clean Mo(110), band of the antisymmetric deformation of CH3 bonded to three Mo (the higher in wavenumber of 2 such; one mode per cell) at the reacting site after the step Pt(MeCp)Me3 → Pt(MeCp)Me2* + Me*, 1.1 nm² surface cell by rev-vdW-DF2 (remark: not checked against measurements; other bonds also changed, which the equation doesn't show; the product may have lower forms) → absolute IR intensity A per cell (E-field perpendicular to the surface) 0.2 km/mol
amorphous oxide with a metal composition of In:Ga:Zn = 3:2:1, Zn atom (bonded to 5 O; 3.33 Å from the defect) at interstitial H (charge +1; as a hydroxyl; nearest metals Ga at 2.2 Å, Ga at 2.4 Å, Zn at 2.5 Å, In at 3.0 Å and In at 3.0 Å) by HSE06 on r2SCAN geometries (remark: such values missed their lab check; a learned potential made the glass) → zinc-67 quadrupolar coupling C_Q -31.9 MHz
Cu$_3$Al (Pmmn), freestanding NW (wire axis ∥ [001], D = 0.98 nm), a shorter than b, 28 atoms per repeat, as Al$_7$Cu$_{21}$, 300 K, current along the wire by r²SCAN (remark: not checked against measurements) → ballistic conductance at E − E$_F$ = -0.2 eV 7.59 G₀, ballistic conductance at E − E$_F$ = -0.1 eV 7.33 G₀, ballistic conductance at E − E$_F$ = +0.1 eV 6.15 G₀, ballistic conductance at E − E$_F$ = +0.2 eV 6.40 G₀
a vacancy of O at the 180° domain wall on (100) in polar orthorhombic (Pca21) HfO2, with the tetragonal pattern kept and the polar layers in register, charge +1, defect at (0.25, 0.75, 0.25) of the non-polar parent's cell, 3-fold O site, one defect per 51 Å² of wall by r2SCAN on r2SCAN+rVV10 geometries (remark: not checked against measurements; uncorrected for its images' field, which can attract the wall) → absolute value of the defect energy difference between the two domains 0.005 eV
(2×1)-reconstructed Si(100) surface with one Si–OH and one Si–H per dimer, all Si–OH on the same side of the row, N atom (bonded to 2 C and Hf; one of 4 alike) of intact adsorbed Hf(NEtMe)4, surface concentration Γ = 0.42 nm⁻² by r2SCAN ΔSCF on r2SCAN+rVV10 geometries (remark: not checked against measurements; the surface is metastable, as it has a lower form; at best metastable, as a reacted form is lower) → N 1s core-level shift relative to N bonded to 2 C and one Hf in gas-phase Hf(NEtMe)4 -0.42 eV, N 1s core-level shift in the initial-state approximation, referenced to N bonded to 2 C and one Hf in the free Hf(NEtMe)4 molecule 0.40 eV, final-state component of ΔBE(N 1s) vs. N bound to 2 C and Hf in Hf(NEtMe)4(g) -0.82 eV
amorphous In-Zn oxide (In:Zn = 1:1), O atom (bonded to 3 In and 1 Zn; 2.63 Å from the defect) at interstitial H (charge -1; as a hydroxyl; nearest metals In at 2.5 Å, In at 2.5 Å, In at 2.7 Å, Zn at 2.8 Å and In at 2.9 Å) by r²SCAN (remark: not checked against measurements; a learned potential made the glass; it may ionize in a larger cell; metals trap two of the electrons, and in HSE06 such forms are almost never as stable as charge +1; without the cell's charged background, about 0.2 eV higher per unit of positive charge; with the core hole its sign may differ) → initial-state O 1s core-level shift (CLS) from the mean O binding energy in the defect-free film 0.30 eV, O 1s binding energy shift in the initial-state approximation, relative to the same atom without the defect 0.16 eV
HfZrO4 (Pc), Ta on Hf's site next to a vacancy of Hf, an ordered alloy, in its lowest form at each charge by DD-r2SCAN (remark: not checked against measurements) → lowest principal value of the defect elastic dipole, q = -3, Fermi energy at the valence-band maximum (expansion positive) 1.0 eV, elastic dipole P$_{mid}$ (intermediate eigenvalue, positive for outward expansion of the crystal), charge -3, E$_F$ = VBM 8.5 eV, largest elastic dipole eigenvalue at charge -3, Fermi energy at the valence-band maximum (positive if the lattice expands) 10.8 eV
F on O's site in amorphous In-Ga oxide (In:Ga = 1:2), at an O site originally bonded to Ga at 1.89 Å, Ga at 2.10 Å, In at 2.21 Å, In at 2.24 Å by HSE06 (relaxed in HSE06) (remark: a learned potential made the glass; not checked against measurements; one site in one model; may include the glass's own relaxation) → Fermi level, counted upwards from the conduction band minimum, at which the ion takes two electrons and parts into a neutral O vacancy and a distant ion (charge +1) 0.47 eV